1. Ti₄WGe₃ (space group C2/c, No. 15): r2SCAN D(E) averaged from about 0.4 eV below to about 0.4 eV above E_F 0.675 states/eV per atom
2. RbGeVCl6 (space group P312): PBEsol+DMFT maximum long-time d-shell magnetic moment in the paramagnetic phase 2.032 Bohr magnetons, max. d-shell μ_inst 2.241 Bohr magnetons
3. ordered Cd₀.₁₂₅Zn₀.₈₇₅O (space group P3m1, No. 156), neutral vacancy on the O sublattice (site 1 of 8), 48-atom cell, from the pure elements: r2SCAN formation energy E_f 4.20 eV
4. LaYAl2 (space group P4/mmm), (110) surface, 5.2 Å film: HSE06 WF 2.91 eV
5. MgLa2IrO6 (space group P21/c), (010) surface, 8.4 Å film: HISS (remark: doubtful: this k-mesh is coarse for a metal) valence band maximum below the vacuum level 5.96 eV
6. AlSiP₃(001) surface (space group Pnma, No. 62), 6.1 Å film: HSE12s computed smallest valence-to-conduction band gap at the same k-point 2.073 eV
7. Nb2MoGe6 (space group C222), (001) surface, 6.7 Å film: LDA D(E) averaged from about 0.2 eV below to about 0.2 eV above E_F 0.889 states/eV per atom
8. HgP₂(11-20) surface (space group Cm, No. 8), 8.3 Å film: HSE06 (remark: doubtful) WF 4.65 eV
9. CdGa2O4 (space group P-42m), neutral H interstitial, 28-atom cell: r2SCAN largest atomic shift in the host crystal 0.191 Å
10. Ni₆CuAgAl₄ (space group I4/mmm, No. 139): r2SCAN average volume per atom 11.9 Å³ per atom
11. Ta₂WTe₄S₂ (space group Cm, No. 8): SG4 (remark: doubtful: it includes the strain energy of another functional's geometry) formation energy from the elements -0.47 eV per atom
12. ordered InCl₀.₂₅I₀.₇₅ (space group Cmmm, No. 65), Zn substituting for In (next to 1 Cl and 5 I), 1 in 16: DD-r2SCANH (remark: doubtful: the cells may differ in a second way, such as a distortion that only some of them made, so their differences needn't come from the stated change) computed widest DOS gap near the Fermi level E_F 1.330 eV, computed energy gap between occupied and unoccupied states 1.330 eV
13. scheelite-type barium tungsten oxide (space group I4₁/a, No. 88), Ce substituting for Ba, 1 in 4: PBEsol length of lattice vector a 5.534 Å, length of lattice vector c 12.14 Å, mean dopant–neighbour distance over the 8 closest atoms 2.512 Å, atomic volume change ΔΩ/Ω_0 -5.776 %
14. Zr₃Se₂(100) surface (space group I4/mmm, No. 139), 7.3 Å film: r2SCAN D(E) averaged from about 0.2 eV below to about 0.2 eV above E_F 1.162 states/eV per atom
15. Ga₅AlN₆ (space group Pm, No. 6), neutral vacancy on the Ga sublattice (site 5 of 5), 24-atom cell, from the pure elements: r2SCAN+D3(BJ) (remark: doubtful: it includes the strain energy of another functional's geometry) formation energy E_f 7.31 eV
16. Pt₅B₂ (space group C2/c, No. 15): LDA D(E) averaged from about 0.4 eV below to about 0.4 eV above E_F 0.376 states/eV per atom
17. niobium subcarbide (space group P-3m1, No. 164), Cu substituting for Nb, 1 in 18: PBEsol D(E) averaged from about 0.4 eV below to about 0.4 eV above E_F 0.482 states/eV per atom
18. Cs₂SnBr₄I₂ (space group I4/mmm, No. 139): HSE06 formation energy from the elements -1.31 eV per atom
19. Ag₂GaBSe₄ (space group I-4, No. 82), Hg substituting for Ga, 1 in 4: MACE-MPA-0 (machine-learned potential) energy of substitution 1.17 eV
20. PbClI (space group P3m1), sheet, 2 layers: HSE12 (remark: doubtful) conduction band minimum below the vacuum level 3.50 eV
21. CdZn₃S₃Se(010) surface (space group Cm, No. 8), 7.8 Å film: HSE06 computed smallest valence-to-conduction band gap at the same k-point 3.325 eV
22. BaSrSI₂ (space group P1, No. 1): r2SCAN+D3(BJ) formation energy from the elements -2.32 eV per atom
23. In2SeS (space group P2/m), (100) surface, 13.9 Å film: PBEsol WF 5.30 eV
24. In₃P₂Sb(110) surface (space group Cmc2₁, No. 36), 8.4 Å film: r2SCAN valence band maximum below the vacuum level 5.35 eV